First-principles data

- a-InGaZnO4, O atom (bonded to 2 In and 1 Ga; 3.09 Å from the defect) at an O vacancy holding one H (charge -1; as H on metal; the missing O was bonded to 1 In, 1 Ga and 1 Zn; nearest metals In at 1.6 Å, Ga at 1.7 Å, Zn at 2.5 Å, Zn at 2.7 Å and Ga at 3.7 Å): LAK on r2SCAN geometries (remark: such values missed their lab check; a learned potential made the glass; metals trap two of the electrons, and in HSE06 such forms are almost never as stable as charge +1) electric quadrupole coupling constant C_Q of the O-17 nucleus 4.52 MHz